Task: estimate the r2SCAN meta-GGA result for Cu3SiSeS3 (space group Cm).
Answer: electric field gradient Vzz at Si 0.28 ×10²¹ V/m², quadrupole asymmetry parameter for silicon 0.25, electric field gradient Vzz at Se 21.7 ×10²¹ V/m² and quadrupole asymmetry parameter for selenium 0.24

Task: estimate the r²SCAN+rVV10 result for C18H10N2SSe (space group Pmn21).
Answer: electric field gradient Vzz at S -23.8 ×10²¹ V/m², quadrupole asymmetry parameter for sulfur 0.73, magnitude of e²qQ/h at the S site 40.0 MHz and highest S NQR frequency 21.7 MHz

Task: estimate the r2SCAN meta-GGA result for Li8N2Se (space group I41md).
Answer: electric field gradient Vzz at N -2.68 ×10²¹ V/m², quadrupole asymmetry parameter for nitrogen 0.10, magnitude of e²qQ/h at the N site 1.33 MHz, highest N NQR frequency 1.03 MHz, electric field gradient Vzz at Se 0.95 ×10²¹ V/m² and quadrupole asymmetry parameter for selenium 0.52

Q: What does r2SCAN meta-GGA give for Y6MgSn2S14 (space group P3)?
A: The electric field gradient Vzz at Mg is 0.037 ×10²¹ V/m², the quadrupole asymmetry parameter for magnesium is 0.00, the magnitude of e²qQ/h at the Mg site is 0.177 MHz and the highest Mg NQR frequency is 0.053 MHz.

Q: What does r2SCAN meta-GGA give for RbNaPtF6 (space group P312)?
A: The electric field gradient Vzz at Rb is -3.77 ×10²¹ V/m², the quadrupole asymmetry parameter for rubidium is 0.00, the magnitude of e²qQ/h at the Rb site is 12.2 MHz, the highest Rb NQR frequency is 6.09 MHz, the electric field gradient Vzz at Na is 0.75 ×10²¹ V/m² and the quadrupole asymmetry parameter for sodium is 0.00.

Q: What does r²SCAN+rVV10 give for BaNiGa (space group C2/m)?
A: The electric field gradient Vzz at Ba is -3.35 ×10²¹ V/m², the quadrupole asymmetry parameter for barium is 0.39, the magnitude of e²qQ/h at the Ba site is 19.1 MHz, the highest Ba NQR frequency is 9.80 MHz, the electric field gradient Vzz at Ni is 4.71 ×10²¹ V/m² and the quadrupole asymmetry parameter for nickel is 0.79.

Task: estimate the r2SCAN meta-GGA result for ZnTiN2 (space group I-42d).
Answer: electric field gradient Vzz at Zn 1.16 ×10²¹ V/m², quadrupole asymmetry parameter for zinc 0.00, magnitude of e²qQ/h at the Zn site 3.43 MHz, highest Zn NQR frequency 1.03 MHz, electric field gradient Vzz at Ti -1.34 ×10²¹ V/m² and quadrupole asymmetry parameter for titanium 0.00

Q: What does r²SCAN+rVV10 give for NaTlCl2 (space group R-3m)?
A: The electric field gradient Vzz at Na is 0.197 ×10²¹ V/m², the quadrupole asymmetry parameter for sodium is 0.00, the magnitude of e²qQ/h at the Na site is 0.497 MHz, the highest Na NQR frequency is 0.248 MHz, the electric field gradient Vzz at Tl is -6.64 ×10²¹ V/m² and the quadrupole asymmetry parameter for thallium is 0.00.

Task: estimate the r²SCAN+rVV10 result for KGaGeTe3 (space group Cmcm).
Answer: electric field gradient Vzz at K -0.27 ×10²¹ V/m², quadrupole asymmetry parameter for potassium 0.24, magnitude of e²qQ/h at the K site 0.389 MHz, highest K NQR frequency 0.197 MHz, electric field gradient Vzz at Ga -4.91 ×10²¹ V/m² and quadrupole asymmetry parameter for gallium 0.42

Q: What does r²SCAN+rVV10 give for RaHfAs2 (space group R-3m)?
A: The electric field gradient Vzz at Ra is -28.4 ×10²¹ V/m², the quadrupole asymmetry parameter for radium is 0.00, the electric field gradient Vzz at Hf is -2.12 ×10²¹ V/m², the quadrupole asymmetry parameter for hafnium is 0.00, the magnitude of e²qQ/h at the Hf site is 173 MHz and the highest Hf NQR frequency is 37.0 MHz.

Task: estimate the r²SCAN+rVV10 result for PbGeTe2 (space group R-3m).
Answer: electric field gradient Vzz at Pb -2.21 ×10²¹ V/m², quadrupole asymmetry parameter for lead 0.00, electric field gradient Vzz at Ge 0.139 ×10²¹ V/m², quadrupole asymmetry parameter for germanium 0.00, magnitude of e²qQ/h at the Ge site 0.659 MHz and highest Ge NQR frequency 0.110 MHz

Task: estimate the r²SCAN+rVV10 result for RbYbGaTe3 (space group Cmcm).
Answer: electric field gradient Vzz at Rb 0.34 ×10²¹ V/m², quadrupole asymmetry parameter for rubidium 0.12, magnitude of e²qQ/h at the Rb site 1.10 MHz, highest Rb NQR frequency 0.550 MHz, electric field gradient Vzz at Ga 4.85 ×10²¹ V/m² and quadrupole asymmetry parameter for gallium 0.93

Task: estimate the r2SCAN meta-GGA result for Mg5ZnAl2 (space group Cmcm).
Answer: electric field gradient Vzz at Zn 2.27 ×10²¹ V/m², quadrupole asymmetry parameter for zinc 0.06, magnitude of e²qQ/h at the Zn site 6.70 MHz, highest Zn NQR frequency 2.01 MHz, electric field gradient Vzz at Al -0.69 ×10²¹ V/m² and quadrupole asymmetry parameter for aluminum 0.77

Q: What does r²SCAN+rVV10 give for Ruddlesden-Popper Rb2CdCl4?
A: The electric field gradient Vzz at Rb is -1.49 ×10²¹ V/m², the quadrupole asymmetry parameter for rubidium is 0.00, the magnitude of e²qQ/h at the Rb site is 4.80 MHz, the highest Rb NQR frequency is 2.40 MHz, the electric field gradient Vzz at Cd is -3.44 ×10²¹ V/m² and the quadrupole asymmetry parameter for cadmium is 0.00.

Q: What does r2SCAN meta-GGA give for SrMgZnGa2 (space group I-4m2)?
A: The electric field gradient Vzz at Sr is 3.46 ×10²¹ V/m², the quadrupole asymmetry parameter for strontium is 0.00, the magnitude of e²qQ/h at the Sr site is 25.5 MHz, the highest Sr NQR frequency is 4.25 MHz, the electric field gradient Vzz at Mg is -0.67 ×10²¹ V/m² and the quadrupole asymmetry parameter for magnesium is 0.00.

Task: estimate the r2SCAN meta-GGA result for ScMgAu6 (space group C2/m).
Answer: electric field gradient Vzz at Sc -0.62 ×10²¹ V/m², quadrupole asymmetry parameter for scandium 0.83, magnitude of e²qQ/h at the Sc site 3.32 MHz, highest Sc NQR frequency 0.659 MHz, electric field gradient Vzz at Mg 0.25 ×10²¹ V/m² and quadrupole asymmetry parameter for magnesium 0.80

Task: estimate the r2SCAN meta-GGA result for CoRu2Al3 (space group P4/mmm).
Answer: electric field gradient Vzz at Co -2.71 ×10²¹ V/m², quadrupole asymmetry parameter for cobalt 0.90, magnitude of e²qQ/h at the Co site 27.5 MHz, highest Co NQR frequency 5.39 MHz, electric field gradient Vzz at Ru -0.72 ×10²¹ V/m² and quadrupole asymmetry parameter for ruthenium 0.70

Task: estimate the r²SCAN+U result for NaFePO4 (space group Pnma).
Answer: electric field gradient Vzz at P -0.82 ×10²¹ V/m² and quadrupole asymmetry parameter for phosphorus 0.35

Task: estimate the r2SCAN meta-GGA result for MgZr2Al2 (space group P4/mbm).
Answer: electric field gradient Vzz at Mg 0.73 ×10²¹ V/m², quadrupole asymmetry parameter for magnesium 0.00, magnitude of e²qQ/h at the Mg site 3.50 MHz, highest Mg NQR frequency 1.05 MHz, electric field gradient Vzz at Zr 8.21 ×10²¹ V/m² and quadrupole asymmetry parameter for zirconium 0.20

Q: What does r2SCAN meta-GGA give for Cs4Au3As (space group Pmm2)?
A: The electric field gradient Vzz at As is -18.1 ×10²¹ V/m², the quadrupole asymmetry parameter for arsenic is 0.41, the magnitude of e²qQ/h at the As site is 136 MHz and the highest As NQR frequency is 70.1 MHz.

Q: What does r²SCAN+rVV10 give for C4H4O4N2 (space group P21/c)?
A: The electric field gradient Vzz at N is -2.50 ×10²¹ V/m², the quadrupole asymmetry parameter for nitrogen is 0.10, the magnitude of e²qQ/h at the N site is 1.24 MHz and the highest N NQR frequency is 0.959 MHz.

Q: What does r²SCAN+rVV10 give for SrAs2O4 (space group C2/m)?
A: The electric field gradient Vzz at Sr is 3.86 ×10²¹ V/m², the quadrupole asymmetry parameter for strontium is 0.93, the magnitude of e²qQ/h at the Sr site is 28.5 MHz and the highest Sr NQR frequency is 4.40 MHz.

Task: estimate the r2SCAN meta-GGA result for Sc6FeTe2 (space group P-62m).
Answer: electric field gradient Vzz at Fe 1.86 ×10²¹ V/m², quadrupole asymmetry parameter for iron 0.00, electric field gradient Vzz at Te -7.30 ×10²¹ V/m² and quadrupole asymmetry parameter for tellurium 0.00

Task: estimate the r²SCAN+U+rVV10 result for Cu2HgBr6 (space group C2/c).
Answer: electric field gradient Vzz at Cu -12.6 ×10²¹ V/m², quadrupole asymmetry parameter for copper 0.04, magnitude of e²qQ/h at the Cu site 67.1 MHz and highest Cu NQR frequency 33.6 MHz